Calculated properties

Crystal & Case & Theory & Remark & Segregation energy E$_{seg}$, referenced to the lowest-energy site in bulk Ru (negative means segregation is favorable) [eV] \\
\hline
interstitial-site C at the 22° asymmetric boundary joining (10 $\bar{9}$ $\bar{1}$ 7) and (5 $\bar{1}$1 6 7) grain surfaces in Ru (hcp) & MLIP stability rank 85/101 (rank 1 most stable), solute coverage 0.84 atoms/nm² & DFT-r2SCAN & not checked against measurements & 0.04 \\